DFT results

| formula | space group | system | theory | remark | result |
|---|---|---|---|---|---|
| A-type La2O3 | - | Si–H defect pair (Si_{La}–H_{i}), charge +1, spin 1/2, about C1 symmetry, nucleus: La with 7 O at 2.34 to 2.80 Å, 3.85 Å from the atom with the most spin | HSE06 | this charge is never the stable one; probably depends on the cell's size | spin density integrated over the atom's Voronoi cell 0.005 electrons; d-orbital spin population in the atom's PAW sphere 0.003 electrons; f-electron spin density integrated over the atomic PAW sphere 0.002 electrons |
| monoclinic ZrO2 | - | La–Si defect pair (La_{Zr}–Si_{Zr}), charge 0, spin 1/2, about C1 symmetry, nucleus: La with 8 O at 2.22 to 2.94 Å, part of the defect, 4.59 Å from the atom with the most spin | HSE06 | a lower, rearranged state exists | spin density integrated over the atom's Voronoi cell 0.008 electrons; s-projected spin magnetization within the atom's PAW sphere 0.001 electrons; spin-up minus spin-down p occupation in the atom's PAW sphere 0.004 electrons; d-orbital spin population in the atom's PAW sphere 0.002 electrons; f-electron spin density integrated over the atomic PAW sphere 0.001 electrons |
| zincblende Si0.5Ge0.5 | F-43m, no. 216 | F–O defect pair (F_{i}–O_{i}), an ordered alloy, charge 0, spin 1/2, about Cs symmetry, nucleus: Si with 4 Ge at 2.38 to 2.40 Å, 2.38 Å from the atom with the most spin | r²SCAN on HSE06 geometries | this charge is never the stable one; sensitive to the k-mesh | spin density integrated over the atom's Voronoi cell 0.046 electrons |
| Si | - | Au–Sb defect pair (Au_{Si}–Sb_{Si}), charge +1, spin 1/2, about Cs symmetry, nucleus: Si with 3 Si at 2.32 to 2.35 Å and 1 Au at 2.42 Å, with the most spin | r²SCAN on HSE06 geometries | the ground state is unsure | spin density integrated over the atom's Voronoi cell 0.242 electrons |
| monoclinic HfO2 | - | C–W defect pair (C_{O}–W_{Hf}), charge -2, spin 1, on the O site with 4 Hf at a mean 2.20 Å, about C1 symmetry, nucleus: Hf with 7 O at 2.02 to 2.31 Å, 3.29 Å from the atom with the most spin | HSE06 | - | spin density integrated over the atom's Voronoi cell 0.002 electrons; d-orbital spin population in the atom's PAW sphere 0.002 electrons |
| β-Si3N4 | P63/m, no. 176 | Hf–Hf defect pair (Hf_{Si}–Hf_{Si}), charge -1, spin 1/2, about C1 symmetry, nucleus: Si with 4 N at 1.67 to 1.76 Å, 2.99 Å from the atom with the most spin | HSE06 | - | spin density integrated over the atom's Voronoi cell 0.007 electrons; s-projected spin magnetization within the atom's PAW sphere 0.001 electrons; spin-up minus spin-down p occupation in the atom's PAW sphere 0.001 electrons; d-orbital spin population in the atom's PAW sphere 0.003 electrons |
| α-quartz SiO2 | P3221, no. 154 | Ga–P defect pair (Ga_{Si}–P_{Si}), charge +1, spin 1/2, about C1 symmetry, nucleus: Si with 4 O at 1.59 to 1.69 Å, 1.69 Å from the atom with the most spin | HSE06 | HSE06, which gave the structure, may spread the hole too far | spin density integrated over the atom's Voronoi cell -0.013 electrons; s-projected spin magnetization within the atom's PAW sphere -0.004 electrons; spin-up minus spin-down p occupation in the atom's PAW sphere -0.010 electrons; d-orbital spin population in the atom's PAW sphere -0.004 electrons |
| theta-Al2O3 | C2/m | Si on Al's site next to Si on Al's site, charge -1, spin 1/2, on the Al site with 4 O at a mean 1.77 Å and the Al site with 6 O at a mean 1.93 Å, about Cs symmetry, nucleus: Si with 3 O at 1.62 to 1.66 Å and 1 Si at 2.23 Å, part of the defect, 2.23 Å from the atom with the most spin | PBEsol on HSE06 geometries | this charge is never the stable one | spin density integrated over the atom's Voronoi cell 0.061 electrons |
| gallium arsenide (GaAs) | - | As–vacancy defect pair (As_{Ga}–V_{Ga}), charge -2, spin 1/2, about Cs symmetry, nucleus: Ga with 4 As at 2.44 to 2.49 Å, 10.07 Å from the atom with the most spin | PBEsol on HSE06 geometries | - | spin density integrated over the atom's Voronoi cell 0.009 electrons |
| 3C-SiC | F-43m | B on C's site next to B on C's site, 3C polytype, charge +1, spin 1/2, about Cs symmetry, nucleus: C with 4 Si at 1.85 to 1.89 Å, 3.01 Å from the atom with the most spin | r²SCAN on HSE06 geometries | probably depends on the cell's size | spin density integrated over the atom's Voronoi cell 0.034 electrons |
| Ge | - | vacancy–F defect pair (V_{Ge}–F_{i}), at the measured lattice, charge -1, spin 1, about Cs symmetry, nucleus: F with 1 Ge at 1.81 Å, part of the defect, 2.73 Å from the atom with the most spin | r²SCAN on HSE06 geometries | the ground state is unsure; probably depends on the cell's size | spin density integrated over the atom's Voronoi cell 0.053 electrons |
| ordered Hf0.5Zr0.5O2 | Pc, no. 7 | C–Y defect pair (C_{O}–Y_{Zr}), polar orthorhombic phase, Hf and Zr in alternate (001) planes, charge 0, spin 1/2, on the O site with 2 Hf and 1 Zr at a mean 2.11 Å, about C1 symmetry, nucleus: Hf with 6 O at 2.09 to 2.38 Å and 1 C at 2.21 Å, 2.21 Å from the atom with the most spin | DD-PBE0 on HSE06 geometries | this charge is never the stable one | spin density integrated over the atom's Voronoi cell 0.064 electrons |